Computed values

A C atom (in C6H18HfN3; bonded to 3 H and N; one of 6 alike) of the adsorbed product of the step O-H* + Hf(NMe2)4 → O-Hf(NMe2)3* + HNMe2 on hydroxylated β-Ga<sub>2</sub>O<sub>3</sub>(010) surface with 5.8 terminal and 5.8 bridging OH groups per nm² (coverage 0.73 per nm²) was studied in PBEsol ΔSCF on r2SCAN+rVV10 geometries (remark: its lab check passed, but had no case like this; the product may have lower forms), where its BE(C 1s) relative to E<sub>vac</sub> of the surface prior to adsorption (single-line experimental calibration) equals 290.03 eV. A C atom (in C4HF5, which has no bond to the surface; bonded to 2 F and C; one of 2 alike) of reacted hexafluorobutadiene (split into C4HF5 (with H from the slab, with no bond to the surface) and HF (with H from the slab, with no bond to the surface)) on (111) surface of TiN with a full oxygen overlayer where the next nitrogen layer would lie and hydrogen on every third oxygen atom (coverage 1.08 per nm²) was studied in RPBE ΔSCF on r2SCAN+rVV10 geometries (remark: its lab check passed, but had no case like this; an idealized termination; other products may be lower; a charge-transfer final state, so the main line may lie higher), where its binding energy of the C 1s photoemission line (zero at the Fermi level, calibrated using one measured line) equals 288.41 eV. Within r2SCAN ΔSCF on r2SCAN+rVV10 geometries, a C atom (bonded to O and Ru; one of 2 alike) of gaseous dicarbonyl(cyclopentadienyl)(ethyl)ruthenium (RuCpEt(CO)2) (isolated molecule) (remark: its lab check passed, but lacked some of these elements) is found to have a C 1s ionization potential (IP, relative to vacuum, aligned to one experimental line) of 292.68 eV, a ΔE<sub>B</sub>(C 1s) relative to C bound to 4 H in CH<sub>4</sub>(g) of 1.84 eV, an initial-state contribution to the C 1s core-level shift relative to C bonded to 4 H in gas-phase CH<sub>4</sub> of 3.39 eV and an electronic relaxation part of the carbon 1s XPS shift, referenced to C attached to 4 H in CH<sub>4</sub> vapour of -1.55 eV. Within RPBE ΔSCF on r2SCAN+rVV10 geometries, a C atom (in C13H17HfO; bonded to H, 2 C and Hf, and to Ru of the surface; one of 2 alike) of reacted Hf(MeCp)2Me(OMe) (split into C13H17HfO (on Ru) and CH3 (on Ru)) on uncovered (0001) face of ruthenium (coverage 0.63 per nm²) (remark: its lab check passed, but had no case like this; other products may be lower) is found to have a binding energy of the C 1s photoemission line (zero at the Fermi level, calibrated using one measured line) of 284.47 eV. Within r2SCAN ΔSCF on r2SCAN+rVV10 geometries, a C atom (in a molecule with no bond to the surface; bonded to 3 H and N; one of 2 alike) of intact adsorbed SiMe3(NMe2) on SiO<sub>2</sub>(101) (α-cristobalite, single SiOH: 4.9 nm⁻²) (coverage 0.61 per nm²) (remark: its lab check passed, but had no case like this) is found to have a BE(C 1s) relative to E<sub>vac</sub> of the surface prior to adsorption (single-line experimental calibration) of 291.21 eV. Within r2SCAN ΔSCF on r2SCAN+rVV10 geometries, a C atom (bonded to 3 H and N; one of 8 alike) of intact adsorbed Sn(NMe2)4 on a-Si<sub>3</sub>N<sub>4</sub> with 4.3 NH<sub>2</sub>/nm² and 4.3 NH/nm² (coverage 0.86 per nm²) (remark: its lab check passed, but had no case like this; one small patch, and a learned potential made the glass; the surface is metastable, as it has a lower form; partly dissociated, with a bond stretched by over 18%; a bond of the surface opens) is found to have a BE(C 1s) relative to E<sub>vac</sub> of the surface prior to adsorption (single-line experimental calibration) of 290.09 eV. A C atom (bonded to O and 2 C, and to O of the surface) of intact adsorbed hexafluoroacetylacetone (enol) on clean monoclinic HfO<sub>2</sub>(-111) slab (coverage 0.76 per nm²) was studied in HSE06 ΔSCF on r2SCAN+rVV10 geometries (remark: its lab check passed, but had no case like this; at best metastable, as a reacted form is lower), where its BE(C 1s) relative to E<sub>vac</sub> of the surface prior to adsorption (single-line experimental calibration) equals 294.45 eV. A C atom (in C9H17N2Zr; bonded to 3 H and N; one of 4 alike) of reacted ZrCp(NMe2)3 (split into C9H17N2Zr (on Mo and O) and C2H6N (on Mo)) on O(2×1)/Mo(110) with threefold-hollow adsorption at θ_O = 0.5 (coverage 0.89 per nm²) was studied in r2SCAN ΔSCF on r2SCAN+rVV10 geometries (remark: its lab check passed, but had no case like this; other products may be lower), where its binding energy of the C 1s photoemission line (zero at the Fermi level, calibrated using one measured line) equals 285.19 eV. A C atom (bonded to 3 H and Al, and to Si of the surface) of intact adsorbed AlHMe2 on pristine p(2×2)-reconstructed Si(100) with buckled dimers (coverage 0.85 per nm²) was studied in PBEsol ΔSCF on r2SCAN+rVV10 geometries (remark: its lab check passed, but had no case like this; at best metastable, as a reacted form is lower), where its BE(C 1s) relative to E<sub>vac</sub> of the surface prior to adsorption (single-line experimental calibration) equals 290.20 eV. A C atom (in C6H16NSi; bonded to 3 H and C; one of 4 alike) of reacted SiH3(NiPr2) (split into C6H16NSi (on Al and O) and H (on Al)) on clean (0001) face of Al<sub>2</sub>O<sub>3</sub> in the alpha phase (coverage 0.73 per nm²) was studied in HSE06 ΔSCF on r2SCAN+rVV10 geometries (remark: its lab check passed, but had no case like this; other products may be lower), where its BE(C 1s) relative to E<sub>vac</sub> of the surface prior to adsorption (single-line experimental calibration) equals 289.99 eV. A C atom (in C4H9S; bonded to 2 H and 2 C; one of 2 alike) of reacted BuSH (split into C4H9S (on Co) and H (on Co)) on uncovered (0001) face of cobalt (coverage 1.19 per nm²) was studied in PBEsol ΔSCF on r2SCAN+rVV10 geometries (remark: its lab check passed, but had no case like this; other products may be lower; the hole is probably overscreened in this small cell), where its binding energy of the C 1s photoemission line (zero at the Fermi level, calibrated using one measured line) equals 284.59 eV. A C atom (in C2H5Zn; bonded to 3 H and C) of reacted ZnEt2 (split into C2H5Zn (on O) and C2H5 (on In)) on clean amorphous InGaZnO<sub>4</sub> surface (coverage 0.86 per nm²) was studied in r2SCAN ΔSCF on r2SCAN+rVV10 geometries (remark: its lab check passed, but had no case like this; one small patch, and a learned potential made the glass; other products may be lower), where its BE(C 1s) relative to E<sub>vac</sub> of the surface prior to adsorption (single-line experimental calibration) equals 289.62 eV. Within PBEsol ΔSCF on r2SCAN+rVV10 geometries, a C atom (bonded to 2 H, C and S) of intact adsorbed EtSH on uncovered (110) face of tungsten (coverage 0.88 per nm²) (remark: its lab check passed, but had no case like this; at best metastable, as a reacted form is lower) is found to have a binding energy of the C 1s photoemission line (zero at the Fermi level, calibrated using one measured line) of 285.08 eV. Within PBEsol ΔSCF on r2SCAN+rVV10 geometries, a C atom (in C14H17Ru; bonded to 2 H and 2 C; one of 2 alike) of the adsorbed product of the step Ru(EtCp)2 → C14H17Ru* + H* (Ru(EtCp)2 dissociates at a C-H bond of an ethyl's CH3) on uncovered (111) face of iridium (coverage 0.98 per nm²) (remark: its lab check passed, but had no case like this; the product may have lower forms) is found to have a binding energy of the C 1s photoemission line (zero at the Fermi level, calibrated using one measured line) of 284.40 eV. A C atom (bonded to O and 2 C, and to Si of the surface) of intact adsorbed hexafluoroacetylacetone (enol) on clean NiSi(010) surface (indexed in Pnma with b as the shortest axis) (coverage 0.89 per nm²) was studied in r2SCAN ΔSCF on r2SCAN+rVV10 geometries (remark: its lab check passed, but had no case like this; the thin slab distorts; the surface is metastable, as it has a lower form), where its binding energy of the C 1s photoemission line (zero at the Fermi level, calibrated using one measured line) equals 286.53 eV. Within PBEsol ΔSCF on r2SCAN+rVV10 geometries, a C atom (in CH3Ga; bonded to 3 H and Ga) of reacted GaMe3 (split into CH3Ga (on Ru), CH3 (on Ru) and CH3 (on Al and Ru)) on clean RuAl(110) (coverage 1.00 per nm²) (remark: its lab check passed, but had no case like this; other products may be lower) is found to have a binding energy of the C 1s photoemission line (zero at the Fermi level, calibrated using one measured line) of 283.91 eV. A C atom (in C3H7Cl2Si; bonded to 2 H and 2 C) of reacted Si(nPr)Cl3 (split into C3H7Cl2Si (on O and Zr) and Cl (on Zr)) on hydroxylated m-ZrO<sub>2</sub>(-111) slab with 4.5 bridge-bonded OH per nm² of surface (coverage 0.75 per nm²) was studied in r2SCAN ΔSCF on r2SCAN+rVV10 geometries (remark: its lab check passed, but had no case like this; other products may be lower), where its BE(C 1s) relative to E<sub>vac</sub> of the surface prior to adsorption (single-line experimental calibration) equals 289.14 eV. Within RPBE ΔSCF on r2SCAN+rVV10 geometries, a C atom (bonded to 3 F and C) of intact adsorbed CF3COOH on clean NiAl(110) (coverage 1.08 per nm²) (remark: its lab check passed, but had no case like this) is found to have a binding energy of the C 1s photoemission line (zero at the Fermi level, calibrated using one measured line) of 291.21 eV. Within r2SCAN ΔSCF on r2SCAN+rVV10 geometries, a C atom (bonded to 3 H and Al) of intact adsorbed AlMe3 on uncovered (111) face of rhodium (coverage 1.01 per nm²) (remark: its lab check passed, but had no case like this) is found to have a binding energy of the C 1s photoemission line (zero at the Fermi level, calibrated using one measured line) of 283.25 eV.